formula, space group, system, functional, shortest C-Si distance [Å], displacement of C off the lattice site [Å]
NiSi, "Pnma, No. 62", "pair of substitutional As on the Si site and off-centre substitutional C on the Ni site, MnP structure, 96-atom host supercell, relaxed distance 4.22 Å, ideal site distance 3.48 Å, no common host neighbors, C with 4 Si and 1 Ni neighbors", DFT (r2SCAN), 1.89, 0.92